{"compound": "zinc-blende ZnS(110) with one H2S per top-layer Zn, one third dissociated to SH + H", "system": "In atom (in C2H6In; bonded to 2 C, and to 2 S of the surface) of the adsorbed product of the step S-H* + InMe3 → S-InMe2* + CH4, adsorbate coverage of 0.82 per nm²", "method": "r2SCAN on r2SCAN+rVV10 geometries", "remark": "the surface is metastable, as it has a lower form; the product may have lower forms", "Bader atomic charge q(In) in the electronic ground state [e]": 1.23, "q_Bader(In) with the core hole (hole charge included) [e]": 1.55, "increase in the adsorbate's Bader electron population with the core hole (an overestimate of the charge transfer)": 0.35}
{"compound": "low-density non-crystalline InGaZnO4 (mass density 4.75 g/cm³)", "system": "Zn atom (bonded to 3 O; 3.97 Å from the defect) at an O vacancy with one H 4.1 Å away (charge +1; as H on metal; the missing O was bonded to 2 Ga and 1 Zn; the metals nearest to the vacant site are Zn at 2.0 Å, Ga at 2.5 Å, Ga at 3.3 Å, In at 3.6 Å and In at 3.7 Å)", "method": "HSE06 on r2SCAN geometries", "remark": "such values missed their lab check; a learned potential made the glass; includes a lasting rearrangement of the glass", "electric quadrupole interaction constant C_Q(⁶⁷Zn) [MHz]": 50.1}
{"compound": "Ru(CH3)Cp(CO)2 adsorbed on Ru(0001) precovered with 6.3 CH3 per nm²", "system": "surface cell area 1.59 nm²", "method": "rev-vdW-DF2", "remark": "this method missed its lab check on clean surfaces; the layer rearranges into a higher form than its reference, and a lower one may exist; it may split as it lands; the search may have missed a lower arrangement of the layer", "change in adsorbate binding energy from the clean surface (positive = weakened, negative = strengthened) [eV]": 1.60}
{"compound": "amorphous gallium zinc oxide with an atomic Ga:Zn ratio of 5:1", "system": "O atom (bonded to 2 Ga and 1 Zn; 2.58 Å from the defect) at an O vacancy with one H 2.8 Å away (charge -1; as H on metal; the missing O was bonded to 3 Ga; the metals nearest to the vacant site are Ga at 1.5 Å, Ga at 1.6 Å, Ga at 2.3 Å, Ga at 2.9 Å and Ga at 3.1 Å)", "method": "DFT (r2SCAN)", "remark": "such values missed their lab check; a learned potential made the glass; metals trap two of the electrons", "¹⁷O C_Q [MHz]": 4.88, "EFG asymmetry parameter η": 0.54}
{"compound": "elementary step BH2OC(CF3)(CHC(CF3)(O))* → BH2* + hfac* over Ir(111)", "system": "hfac: hexafluoroacetylacetonate", "method": "RPBE//rev-vdW-DF2", "remark": "not checked against measurements; a bond is so stretched that an adsorbate may be little more than its pieces; a lower, chelated state may have been missed", "ΔE of reaction with adsorbates at infinite separation [eV]": 0.35}
{"compound": "monoclinic ZrO2", "system": "interstitial Zr (Zr(i)), total magnetization (μB): 1 for q = +3, 0 for q = +2", "method": "DD-r2SCAN", "transition level ε(3+/2+) measured from the VBM [eV]": 4.16, "transition level ε(3+/2+) measured down from the CBM [eV]": 1.85}
{"compound": "reaction CH3OH* → CH3O* + H* on Rh(211) precovered with 1.7 hfac per nm²", "system": "1.78 nm² cell, hfac: hexafluoroacetylacetonate", "method": "r2SCAN+rVV10//rev-vdW-DF2", "remark": "not checked against measurements; the layer has a lower arrangement that the search missed; the search may have missed a lower arrangement of the layer; the slab's lower magnetic state isn't used", "ΔE of reaction with adsorbates at infinite separation [eV]": -0.15}
{"compound": "cleavage of Pt(CH2CHCH2)(CH2CHCH)* into Pt(CH2CHCH2)* and CH2CHCH* on PtSi(011) terminated by Si (axis convention b < a < c)", "method": "harmonic transition-state theory on RPBE//rev-vdW-DF2", "remark": "the barrier may be far too high, as the path may not begin at the reactant's lowest pose", "log10(kf/s⁻¹) at 200 °C": 8.3, "log10(kf/s⁻¹) at 300 °C": 9.1, "log10(kf/s⁻¹) at 400 °C": 9.7, "lg(k_rev/s⁻¹) at 300 °C, site-normalised, unit coverages": 4.8}
{"compound": "normal As–As bond in the vicinity of the In0.5Ga0.5As(001)/Al2O3 interface (In0.5Ga0.5As with As termination)", "system": "1.2 Å into the In0.5Ga0.5As from interface 1, the upper As-terminated (001) face of In0.5Ga0.5As against Al2O3, total charge 0, reaction: among the atoms of As-As + NH3, a step that breaks As-Al, O-Al and N-H and forms As-H", "method": "r2SCAN+rVV10", "remark": "one path at one site in one model; the reactants have a lower arrangement; the products have a lower arrangement; not checked against measurements", "reaction energy, ΔE [eV]": 0.15}
{"compound": "the gas-phase ligand exchange Ta(N(CH3)2)5 + BH3 → TaH(N(CH3)2)4 + BH2N(CH3)2", "method": "ωB97X-D3(BJ)", "d(Ta–H) of the new bond in the first product [Å]": 1.78, "Mayer bond order of the first product's new tantalum–hydrogen bond": 0.99, "first product's Hirshfeld charge on tantalum [e]": 0.65, "interatomic distance R(B-N) of the newly created bond in the second product [Å]": 1.39, "MBO(B–N) for the new bond in the second product": 1.45, "Hirshfeld (stockholder) charge on the second product's B atom [e]": 0.10}
{"compound": "Ta2C", "space_group": "P-3m1", "system": "Fe on C's site", "method": "PBEsol on r2SCAN geometries", "local magnetic moment on Fe [μB]": 0}
{"compound": "titanium silicide TiSi", "space_group": "Pnma", "system": "Fe solute, element-rich limits at μi = μi(pure element) or where a vacancy formation energy reaches zero, other compounds neglected", "method": "optB86b-vdW on r2SCAN geometries", "remark": "the same calculation in r2SCAN missed its lab check", "equilibrium activation energy Q for diffusion via Ti vacancies in the Ti-rich limit, measured from its lowest-energy site [eV]": 8.29, "Q (V_Ti mechanism, equilibrium, Si-rich, from the most stable site) [eV]": 4.51}
{"compound": "adlayer of atomic N on Al/Cu-terminated θ-CuAl2(101)", "system": "surface cell area 1.41 nm²", "method": "rev-vdW-DF2", "remark": "not checked against measurements; the surface itself rearranges; may be far too high, as forms that rebuild the surface were set aside", "average formation energy per adsorbate at a coverage of 10.7 nm⁻², relative to gas-phase N2 [eV]": -1.04, "average formation energy per adsorbate at a coverage of 11.4 nm⁻², relative to gas-phase N2 [eV]": -1.00, "average formation energy per adsorbate at a coverage of 12.1 nm⁻², relative to gas-phase N2 [eV]": -0.99}
{"compound": "Ru at the symmetric Σ9 (114)[1-10] tilt GB in W (bcc)", "system": "substitutional solute on the W site, 4.69 atoms nm⁻²", "method": "r2SCAN + Landauer transport", "remark": "this method missed its lab check on pure metals' clean boundaries; the functionals differ widely on the added resistance; may not be converged", "ΔγGB (specific resistance change from the clean GB) [fΩ m²]": -0.010, "ASR (area-specific resistance) [fΩ m²]": 1.31, "mean electron reflection probability [%]": 53.3, "areal Landauer conductance [×10¹⁵ S/m²]": 0.4063}
{"compound": "otherwise H-passivated (110) surface of Ge", "system": "band of the Ge-H stretch of GeH bonded to three Ge (one mode per cell) beside the reacting site before the step PH3(g) → PH2* + H* (at two bonded surface atoms (bare Ge and bare Ge)), cell area 1.4 nm²", "method": "rev-vdW-DF2", "remark": "not checked against measurements", "surface-normal component of the infrared intensity per cell [km/mol]": 15}
{"compound": "the gas-phase protolysis Ir(CH2CHCHCH2)Cp + CH3OH → Ir(CH2CHCHCH2)(CH3O) + CpH", "method": "PW6B95-D3(BJ)//ωB97X-D3(BJ)", "remark": "the same calculation in ωB97M-V missed its lab check on activation energies; the saddle lies below the separated products", "enthalpy of the singlet transition state relative to the separated reactants at 298 K [kJ/mol]": 148.4}
{"compound": "Nb", "space_group": "Im-3m", "system": "fully relaxed (110)[001] shear deformation", "method": "DFT (r2SCAN)", "remark": "the structure may change to another form before the highest stress", "Nb–Nb distance for the most elongated Nb–Nb neighbor pair under 3% shear strain [Å]": 2.887, "Nb–Nb distance for the most elongated Nb–Nb neighbor pair under 3.5% shear strain [Å]": 2.889, "Nb–Nb distance for the most elongated Nb–Nb neighbor pair under 7% shear strain [Å]": 2.935, "Nb–Nb distance for the most elongated Nb–Nb neighbor pair under 10.5% shear strain [Å]": 2.994, "Nb–Nb distance for the most elongated Nb–Nb neighbor pair under 14% shear strain [Å]": 3.062, "Nb–Nb distance for the most elongated Nb–Nb neighbor pair under 17.5% shear strain [Å]": 3.133}
{"compound": "SiO2/Al0.25Ga0.75N (polar faces)", "system": "N atom (bonded to 2 Al at 1.80 Å and 1 Ga at 1.85 Å; 0.0 Å from the defect's centre; 1.1 Å into the Al0.25Ga0.75N from the interface at the N face (000-1) of Al0.25Ga0.75N) at an N dangling bond (backed by two Al and one Ga) (charge -1; 1.1 Å into the Al0.25Ga0.75N from the interface at the N face (000-1) of Al0.25Ga0.75N) in a stack", "method": "r2SCAN ΔSCF on HSE06 geometries", "remark": "atoms' shifts narrowly missed their lab check; one small model of the interface", "ΔEB(N 1s) with respect to the mean EB inside the Al0.25Ga0.75N without the defect [eV]": -2.00}
{"compound": "oxygen vacancy in amorphous In–Si–O (In:Si = 5:1)", "system": "mean value for 5 oxygen sites, each 3-fold coordinated by indium", "method": "hybrid DFT (HSE06)", "remark": "a learned potential made the glass; not checked against measurements", "lowest single-hop vacancy migration barrier, charge +2 [eV]": 0.49}
{"compound": "[TeO2(C2H3O2)(OH)3]²⁻ in aqueous solution", "system": "octahedral, singlet, ligand bound by 1 carboxyl O; ligand, in any protonation state: acetate", "method": "B3LYP-D4/C-PCM with no outer waters", "O-H bond distance (most positive H) [Å]": 0.973, "E_ZPE [kJ/mol]": 251.0, "ligancy of Te": 6}
{"compound": "intermetallic Ni3Al", "space_group": "Pm-3m", "system": "randomly distributed O interstitials, 5.8 defects per 100 lattice sites, initialized ferromagnetically", "method": "DFT (PBEsol)", "root mean square deviation (RMSD) of atomic positions from the lattice sites [Å]": 0.10, "maximum principal strain of any cell against the equal-volume ideal crystal, uncertainty up to 2 percentage points [%]": 0.3, "average CN (interstitial–Al)": 2, "average CN (interstitial–Ni)": 4}
{"compound": "indium phosphide InP", "system": "Tc dopant on an In site (Tc(In)), most favourable atomic arrangement for each defect charge", "method": "hybrid DFT (HSE06)", "formation energy change ΔE_form at the VBM for defect charge +1 and a -1.5% hydrostatic change in cell volume [meV]": -82, "formation energy change ΔE_form at the VBM for defect charge +1 and a +1.5% hydrostatic change in cell volume [meV]": 80, "strain-induced shift in formation energy under -2% in-plane biaxial strain on (001), q = +1, EF = E_VBM [meV]": -34, "strain-induced shift in formation energy under +2% in-plane biaxial strain on (001), q = +1, EF = E_VBM [meV]": 223, "strain-induced shift in formation energy for charge state q = +1 with EF at the valence band maximum, uniaxial stress along [110], ε = -1% [meV]": 26, "strain-induced shift in formation energy for charge state q = +1 with EF at the valence band maximum, uniaxial stress along [110], ε = +1% [meV]": 56}
{"compound": "gaseous SnMe3(dmp)", "system": "name: (3-dimethylaminopropyl)trimethyltin", "method": "G0W0@ωB97X-D3(BJ)//ωB97X-D3(BJ)", "remark": "not checked against measurements", "EB of occupied level 8 (numbered from the HOMO, degenerate levels grouped) [eV]": 13.7, "EB of occupied level 9 (numbered from the HOMO, degenerate levels grouped) [eV]": 14.2, "EB of occupied level 10 (numbered from the HOMO, degenerate levels grouped) [eV]": 14.7, "EB of occupied level 11 (numbered from the HOMO, degenerate levels grouped) [eV]": 14.8, "EB of occupied level 12 (numbered from the HOMO, degenerate levels grouped) [eV]": 15.6, "EB of occupied level 13 (numbered from the HOMO, degenerate levels grouped) [eV]": 16.4}
{"compound": "aluminum nitride AlN", "system": "Hf–O defect pair (Hf(Al)–O(N)), charge +1, spin 1/2, about C1 symmetry, nucleus: N with 4 Al at 1.88 to 1.90 Å, 3.61 Å from the atom with the most spin", "method": "r2SCAN on HSE06 geometries", "integrated spin magnetization in the atom's Voronoi volume [electrons]": 0.059}
{"compound": "amorphous multicomponent oxide with In, Ga and Zn cations in a mole ratio of 4:1:1", "system": "O atom (bonded to 4 In; to 3 In without the defect; 3.93 Å from the defect) at an O vacancy (charge +2; the missing O was bonded to 3 In; nearest metals In at 2.3 Å, In at 2.4 Å, In at 2.8 Å, In at 3.6 Å and In at 3.6 Å)", "method": "DFT (r2SCAN)", "remark": "not checked against measurements; a learned potential made the glass; includes a lasting rearrangement of the glass; without the cell's charged background, about 0.2 eV higher per unit of positive charge; with the core hole its sign may differ", "ΔEB(O 1s, initial state) with respect to the pristine-film O average [eV]": 0.05, "initial-state oxygen 1s core-electron binding energy minus that of the same atom without the defect [eV]": 0.31}
{"compound": "F-terminated amorphous HfO2 (6.7 F nm⁻²)", "system": "C atom (bonded to 2 O) of intact adsorbed CO2, adsorbate coverage of 0.84 per nm²", "method": "r2SCAN ΔSCF on r2SCAN+rVV10 geometries", "remark": "not checked against measurements; one small patch, and a learned potential made the glass; the surface is metastable, as it has a lower form; a bond of the surface opens", "C 1s BE shift, initial-state part (reference: C bonded to 2 O in gas-phase CO2) [eV]": 1.44}
{"compound": "the aqueous cleavage of the Si-O bond of SiF3-OSiH3 (a cluster model of SiO2) by acid hydrolysis with H3O⁺", "system": "4 further explicit waters, etchant at 1 mol/L, associative path", "method": "ωB97M-V/C-PCM//B3LYP-D4", "remark": "this method missed its lab check; the change with temperature is unreliable; probably too high, as the hydronium must stay beside the bond", "decadic logarithm of the Eyring–Polanyi rate per bond in s⁻¹ at 80 °C with etchant at 1 mol dm⁻³": 1.2, "decadic logarithm of the Eyring–Polanyi rate per bond in s⁻¹ at 160 °C with etchant at 1 mol dm⁻³": 1.6}
{"compound": "intermediate in the aqueous oxidation of the Si-Si bond of SiH(OH)-SiH2 in the ring SiH(OH)(SiH2)5 (a cluster model of amorphous silicon) by peracetic acid", "system": "3 further explicit waters, etchant at 1 mol/L, multistep oxidation; at this point: adduct", "method": "B3LYP-D4/C-PCM", "interatomic distance r(Si-Si) for the bond to the departing group [Å]": 2.376}
{"compound": "beta-Ga2O3", "space_group": "C2/m", "system": "Zn on Ga's site next to a vacancy of O, charge 0, spin 1/2, on the O site with 3 Ga at a mean 1.91 Å and the Ga site with 6 O at a mean 2.00 Å, about C1 symmetry, nucleus: O with 3 Ga at 1.84 to 1.95 Å, 1.85 Å from the atom with the most spin", "method": "r2SCAN on HSE06 geometries", "remark": "this charge is never the stable one; in a test radical the isotropic part was over 25% off the all-electron value", "isotropic hyperfine interaction with the oxygen-17 nucleus [MHz]": -52.4, "anisotropic ¹⁷O hyperfine coupling constant b (A∥ = a + 2b) [MHz]": -10.5}
{"compound": "niobium silicide NbSi2", "space_group": "P6_222", "system": "vacancy-mediated migration of Pd, Si-site substitutional–vacancy pair, vacancy also on the Si site", "method": "optB86b-vdW on r2SCAN geometries", "remark": "not checked against measurements", "impurity–vacancy binding energy (positive if attractive) [eV]": 0.26}
{"compound": "C_1 on Re(0001)", "method": "r2SCAN+rVV10", "remark": "not checked against measurements", "atomic adsorption energy with respect to the isolated atom (negative means binding) [eV]": -7.711}
{"compound": "freestanding Hf0.5Zr0.5O2 membrane with (001) faces and 6 cation layers, derived from the monoclinic P21/c polymorph", "system": "Hf and Zr planes in alternation, 2×1 cell, bare slab, 1 Ba substituted for Hf and 1 O vacancy per 53 Å² cell, dopants in the next-to-surface cation layer of the pre-doping lower-vacuum-level face", "method": "r2SCAN+rVV10", "remark": "not checked against measurements", "solution energy per Ba from rock-salt (B1) BaO, precipitating monoclinic HfO2 [eV per Ba]": 0.563, "doping-induced change in the work function difference between faces (initially higher vacuum-level face minus initially lower) [eV]": 0.35}